According to PBE, Al1 As6 Ga5 [No. 156] has an atomic volume of 24 A^3/atom.